Q: What does r2SCAN with a full core hole give for an O atom (neighbours Ga at 1.98 Å (which has 4 O), In at 2.13 Å (5 O), Zn at 2.16 Å (5 O), In at 2.20 Å (5 O); 2.27 Å from the defect) at an O vacancy (charge +2; the missing O was bonded to 1 In, 2 Ga and 1 Zn; nearest metals Ga at 2.3 Å, In at 2.4 Å, Ga at 2.5 Å, Ga at 2.8 Å and Zn at 2.9 Å) in InGaZnO4 (amorphous) (spectral broadening 1 eV, measured ZnO peak used as the energy calibration standard) (remark: not checked against measurements; a learned potential made the glass)?
A: The O K-edge absorption cross section at the 1st of 3 peaks is 1.16 Mb, the X-ray absorption cross-section σ at the 2nd of 3 O K-edge peaks is 0.58 Mb and the O K-edge XANES peak cross-section (peak 3 of 3) is 0.52 Mb.